First-principles data

| compound | space group | system | method | remark | result |
|---|---|---|---|---|---|
| wurtzite AlN | - | point defect V(Al), charge -2, spin 1/2, about Cs symmetry, nucleus: N with 3 Al at 1.87 to 1.88 Å, with the most spin | r2SCAN on HSE06 geometries | - | ¹⁴N nuclear quadrupole coupling constant 4.92 MHz; site spin magnetisation (Voronoi-cell integration) 0.753 electrons |
| free-standing (011) slab of polar orthorhombic (Pca21) HfO2 with 8 cation layers | - | polar axis c, in-plane lattice relaxed, with areas as cut, with 1 × (OH⁻ added on the positive face and H⁺ added on the negative face) per 37 Å² cell | r2SCAN+rVV10 | not checked against measurements; sensitive to the arrangement of H; the k-mesh can miss a band edge | ionization potential of the positively poled surface 7.10 eV; IP on the negative side of the polarization 6.08 eV; electron affinity (positive polarization face) 2.66 eV; E_vac − E_CBM at the negative polar face 1.64 eV; calculated band gap (counting any surface states) 4.44 eV |
| gas-phase DEA reaction TaH2 + e⁻ → TaH + H⁻ | - | - | CCSD(T)//ωB97X-D3(BJ) | not checked against measurements; a ground state's spin is unsure | thermochemical threshold at 0 K 1.97 eV |
| gas-phase dissociative electron attachment e⁻ + Cu(CO)2 → Cu(CO)⁻ (as loosely held pieces) + CO | - | - | CCSD(T)//ωB97X-D3(BJ) | not checked against measurements; a ground state's spin is unsure | thermochemical threshold at 0 K 0.32 eV |
| the Σ13 (510)[001] symmetric tilt grain boundary in CsCl-type IrAl | - | - | RPBE | not checked against measurements | grain-boundary energy, γ_GB 1.108 J m-2 |
| removal of one neutral hydrogen atom from gaseous InH2Br⁻ to leave InHBr⁻ | - | - | ωB97M-V//ωB97X-D3(BJ) | not checked against measurements | 0 K dissociation energy 1.79 eV |
| pair of neutral Ga atoms in vacuum | - | most stable electronic state found | scalar-relativistic r2SCAN | - | HOMO energy at 2 Å -4.78 eV; HOMO energy at 2.2 Å -4.52 eV |
| pristine GaAs(001) c(4×4)β | - | reaction Ga(C2H5)3(g) → Ga(C2H5)2* + C2H5* (dissociative adsorption) at the two atoms of one dimer (bare As and bare As), dimer located midway along its block, lateral cell area 1.28 nm² | transition-state theory on HSE06-D3(BJ)//r2SCAN+rVV10 | r2SCAN+rVV10 missed its lab check on barriers | log10 of the rate constant in s⁻¹ from the adsorbed state at 400 °C 1.7; log10 of the rate constant in s⁻¹ from the adsorbed state at 550 °C 3.6; log10 of the rate constant in s⁻¹ from the adsorbed state at 700 °C 4.9 |
| post-reactive complex for GaF3 + AlH3 → GaHF2 + AlH2F (ligand exchange, gas phase) | - | multiplicity: singlet | ωB97X-D3(BJ) | - | S − S(separated reactants) at 298 K and 1 bar -134.2 J/(mol K); length of the additional Ga-Al bond between the two reactants 2.71 Å; Ga-Al MBO (additional reactant–reactant bond) 0.19; length of the additional Ga-H bond between the two reactants 1.69 Å; Ga-H MBO (additional reactant–reactant bond) 0.54; length of the additional F-Al bond between the two reactants 1.77 Å |
| dissociation of adsorbed MoCl4 into adsorbed MoCl3 and Cl on C2H5-precovered Mo(110) (3.6 C2H5 per nm²) | - | lateral cell area: 1.12 nm² | harmonic transition-state theory on optB88-vdW//rev-vdW-DF2 | the same calculation in rev-vdW-DF2 missed its lab check on clean surfaces' barriers; may be too fast, as any rise to the separated fragments isn't counted; further bonds break past the saddle | log10(s_r) at 300 °C, with s_r the reactive sticking coefficient without blocking by the layer 0.0 |
| amorphous Si2N2O functionalized with NH2 at 1.7/nm², OH at 3.4/nm² and NH at 3.4/nm² | - | reaction Ru(tmm)(CO)3 → Ru(tmm)(CO)2* + CO (Ru(tmm)(CO)3 = tricarbonyl(trimethylenemethane)ruthenium) at a full inhibitor layer of (dimethylamino)trimethylsilane (bound by SiMe3(NMe2) + H* → SiC3H9* + C2H7N; 2.5 per nm²), slab cell with a surface area of 1.18 nm² | ωB97M-V//r2SCAN+rVV10 | not checked against measurements; a spectator ligand has slipped on or left its metal; its edge-sharing tetrahedra may be unusually reactive; one patch of a glass that a learned potential made; the slab has a lower form | energy of the adsorbed products relative to the separated reactants 1.79 eV; overall reaction energy, separated reactants to separated products 1.93 eV |
| diamond cubic Si | - | S(Si)-V(Si) associate, total magnetic moment 0 μB for q = 0 and 1 μB for q = -1 | DD-r2SCAN | the spin is unsure; a lower electronic state was found; such values missed their lab check | Franck-Condon photoionization energy for electron release from charge -1 0.38 eV; E_em for hole capture at q = -1 (vertical, if radiative) 0.77 eV |
| Cu(111) under a methylated silica monolayer that faces it with 4 Si–H groups per Si8O12 cell | - | mimicking a low-k dielectric surface | RPA | not checked against measurements; an idealized interface; sensitive to the k-points | interfacial adhesion energy 0.092 J m-2 |
| hydrogen interstitial defect in amorphous In-Ga-Zn oxide of metal composition In:Ga:Zn = 2:2:1 | - | total charge -1, r(H–Zn) = 1.91 Å, r(H–In) = 1.93 and 2.08 Å, r_min(H···O) = 2.45 Å | r²SCAN | a learned potential made the glass; this method's wavenumbers just missed their lab check | highest-frequency H vibrational mode (harmonic) 1299 1/cm; Bader charge on H -0.48 e |
| AlN (wurtzite), Ca content 25% and Hf content 25% of cation sites | - | σ = 0, single SQS configuration, Al24Ca12Hf12N48 | r²SCAN | the same calculation in r2SCAN+rVV10 missed its lab check | ε∞ (E ⊥ c) 5.15; ε_∞ parallel to c 5.35 |
| SiF3N(CH3)2 adsorbed on the Si-terminated HfSi(210) surface (b < c < a) | - | - | RPBE//rev-vdW-DF2 | the same calculation in rev-vdW-DF2 missed its lab check | E_ad (negative = bound) 0.16 eV; formation energy relative to CH4(g), NH3(g), SiH4(g), HF(g) and H2(g) -1.48 eV |
| the gas-phase dissociative electron attachment e⁻ + NbOBr → NbBr⁻ + O | - | - | ωB97M-V//ωB97X-D3(BJ) | not checked against measurements; a ground state's spin is unsure | thermochemical threshold at 0 K 6.30 eV |
| a-In–Ga–Zn–O with cation ratio In:Ga:Zn = 1:3:2 | - | Ga atom (bonded to 4 O; 3.98 Å from the defect) at an O vacancy holding one H (charge +1; as H on metal; the missing O was bonded to 1 Ga and 3 Zn; nearest metals Ga at 1.7 Å, Zn at 2.1 Å, Zn at 2.1 Å, Zn at 2.3 Å and Ga at 3.0 Å) | HSE06 on r2SCAN geometries | such values missed their lab check; a learned potential made the glass | ⁷¹Ga quadrupole coupling C_Q (eQV_zz/h) 6.8 MHz |
| single interstitial W atom in a-Ta2N | - | initially placed in the largest voids and relaxed, averaged over sites | RPBE on r2SCAN geometries | not checked against measurements; a learned potential made the glass; the glass settled further at some sites | solution energy with bulk tungsten as the reference state 0.58 eV |
| the reaction CNH* → CN* + H* on Ru/Si-terminated CsCl-type RuSi(110) | - | - | rev-vdW-DF2 | this method missed its lab check | activation energy from the adsorbed reactant 1.24 eV |
| gas-phase reaction GaMe2(iBu) → GaMe2 + iBu | - | - | PBE0-D3(BJ) | not checked against measurements | bond dissociation enthalpy at 298 K 290.1 kJ/mol; ΔS of reaction at T = 298 K and p = 1 bar 179 J/(mol K) |
| anatase TiO2 | - | (100) film at +2% biaxial strain, space group Imma | DD-PBE0 on r2SCAN+rVV10 geometries | not checked against measurements | calculated band gap 3.54 eV |
| alpha-quartz SiO2 | P3221 | interstitial Na, charge 0, spin 1/2, about C1 symmetry, nucleus: Na with 6 O at 2.18 to 2.42 Å, part of the defect, 2.71 Å from the atom with the most spin | HSE06 | this charge is never the stable one | C_Q(²³Na) -4.12 MHz; η_EFG 0.39; site spin magnetisation (Voronoi-cell integration) 0.003 electrons; s-projected spin magnetization within the atom's PAW sphere 0.001 electrons |
| gas-phase dissociative ionization e⁻ + Ru(allyl)I(CO) → RuI(CO) + allyl⁺ + 2 e⁻ | - | - | r2SCAN-D4//ωB97X-D3(BJ) | not checked against measurements; a ground state's spin is unsure | thermochemical threshold at 0 K 11.67 eV |
| gas-phase dissociative electron attachment e⁻ + GaMe2(NCO) → GaMe(NCO) + CH3⁻ | - | - | ωB97M-V//ωB97X-D3(BJ) | not checked against measurements | thermochemical threshold at 0 K 3.17 eV |
| third transition state in the aqueous cleavage of the Si-Si bond of SiF-Si at a corner of a ten-atom cage cut from silicon and capped with H, as on a (111) face (a cluster model of silicon) by HF | - | 3 further explicit waters, etchant at 1 mol/L, associative path; at this point: H transfer | B3LYP-D4/C-PCM | - | silicon–silicon separation along the bond to the leaving group 3.804 Å; imaginary frequency magnitude 108 1/cm |
| fragmentation of an isolated HfCl(OH) molecule into HfCl⁻ and OH upon electron attachment | - | - | r2SCAN-D4//ωB97X-D3(BJ) | not checked against measurements; the spin-orbit correction may lower a closed shell slightly too much | thermochemical threshold at 0 K 5.19 eV |
| H-covered 4H-SiC(000-1) with bilayer steps | - | reaction SiHCl(g) + H* → SiH2Cl* (insertion in a surface bond) at a surface Si atom at a step's edge, 2.62 nm² cell | r2SCAN+rVV10 | - | Bader partial charge of the reacting hydrogen atom at the transition state -0.68 e |
| a-In–Ga–Zn–O with cation ratio In:Ga:Zn = 2:1:2 | - | Ga atom (bonded to 4 O; 3.34 Å from the defect) at an O vacancy holding two H (charge 0; as two H on metals; the missing O was bonded to 3 In and 1 Ga; nearest metals Ga at 1.9 Å, In at 2.3 Å, In at 2.6 Å, In at 2.6 Å and Ga at 3.3 Å) | LAK on r2SCAN geometries | such values missed their lab check; a learned potential made the glass; the sign means little, as η is near 1 | ⁷¹Ga quadrupole coupling C_Q (eQV_zz/h) -20.6 MHz |
| Zn on Ta's site in amorphous Ta36Si14N50 | - | mean over sites | r²SCAN | a learned potential made the glass | Bader charge on the Zn atom 0.78 e; volume assigned to zinc by Bader partitioning of the charge density 10.6 Å3; Zn magnetic moment 0.0 Bohr magnetons; minimum interatomic distance to Zn 2.13 Å |
| orthorhombic Rh8Zn5B4 | Cmmm, No. 65 | r2SCAN-optimized geometry with lattice parameters c < a < b | r2SCAN + Boltzmann transport with a constant relaxation time | this method missed its lab check on Hall coefficients for a constant mean free path; so anisotropic that a polycrystal's value can lie far from the mean | ordinary Hall coefficient for B ∥ a and ω_cτ ≪ 1 at 295 K (R_H < 0 for electrons) 3.82 ×10⁻¹⁰ m³/C; ordinary low-field Hall coefficient R_H for B ∥ b at 295 K (negative for electrons) 1.08 ×10⁻¹⁰ m³/C; ordinary weak-field Hall coefficient at 295 K with the field along the c axis (negative for electron-like carriers) -0.135 ×10⁻¹⁰ m³/C; ordinary Hall effect (OHE) coefficient averaged over orientations at 295 K (weak field, negative for electrons) 1.59 ×10⁻¹⁰ m³/C |
| 3-atom Ti cluster on bare TiN(111), ending in Ti | - | lowest-energy isomer identified, without surface reaction | RPBE | the same calculation in r2SCAN+rVV10 missed its lab check; the slab's magnetism may be an artefact | energy per atom above the bulk-metal reference 0.35 eV; mean adsorption energy per atom relative to free atoms (positive = exothermic) 4.46 eV |